compound; space group; system; method; remark; result
MgO; Fm3̄m, no. 225; N_O–Li_Mg pair, charge 0, spin 1, about C2v symmetry, nucleus: Li with 5 O at 1.96 to 2.16 Å and 1 N at 2.28 Å, part of the defect, 2.28 Å from the atom with the most spin; DD-PBE0 on HSE06 geometries; -; "⁷Li Fermi contact coupling A_iso 0.15 MHz; anisotropic ⁷Li hyperfine constant b (A∥ = a + 2b) 2.47 MHz; ⁷Li quadrupole coupling constant (QCC) 0.04 MHz; Voronoi spin population of the atom 0.018 electrons"
the reaction Al(CH3)3* → Al(CH3)2* + CH3* on Al/Co-terminated CoAl(110) precovered with 6.6 CH3 per nm²; -; 0.91 nm² cell; harmonic transition-state theory on RPBE//rev-vdW-DF2; "the layer rearranges into a higher form than its reference, and a lower one may exist; only an estimate, as no saddle converged; DFT didn't follow the whole path; the reactant is unbound in this method, so this means little"; "log10(kf/s⁻¹) at 200 °C -22.9; log10(kf/s⁻¹) at 300 °C -17.2; log10(kf/s⁻¹) at 400 °C -13.2"